Crystal; Symmetry; Functional; Result
InGaSb2; #26; r2SCAN meta-GGA; "density 5.570 g cm⁻³; average nearest-neighbour interatomic distance 2.701 angstrom; length of lattice vector a 4.465 angstrom; b lattice parameter 7.754 angstrom; unit-cell edge length c 7.371 angstrom; average distance from the Sb site to its 4 nearest neighbors 2.748 angstrom"
Ti2CN; P63/mmc; r2SCAN meta-GGA; "density 5.031 g cm⁻³; average nearest-neighbour interatomic distance 2.143 angstrom; length of lattice vector a 3.016 angstrom; unit-cell edge length c 10.20 angstrom; average distance from the Ti site to its 6 nearest neighbors 2.159 angstrom"
NaSrAs; F-43m; r2SCAN meta-GGA; "density 3.303 g cm⁻³; average nearest-neighbour interatomic distance 3.117 angstrom; length of lattice vector a 7.199 angstrom; average distance from the As site to its 8 nearest neighbors 3.117 angstrom"
LaNiP; #109; r2SCAN meta-GGA; "density 6.633 g cm⁻³; average nearest-neighbour interatomic distance 2.553 angstrom; length of lattice vector a 4.064 angstrom; unit-cell edge length c 13.86 angstrom; average distance from the P site to its 3 nearest neighbors 2.328 angstrom"